Formula	System	Method	Remark	Result
bare MgO(100)	ordered monolayer of the carboxylic acid C11H5F17O2 (R-COOH → RCOO* + H*, R = 1H,1H,2H,2H-perfluorodecyl, H* on a surface anion), 3.79 molecules per nm², 2 per cell	BEEF-vdW on rev-vdW-DF2 geometries	this kind of calculation missed its lab check; such changes were mostly too negative	work function change upon coating (vacuum level shift, no band bending) 2.97 eV
gaseous GeMe3(OPh)	name: trimethyl(phenoxy)germane	G0W0@ωB97X-D3(BJ)//ωB97X-D3(BJ)	-	BE of occupied level 19 (levels counted from the highest, degeneracies grouped) 19.6 eV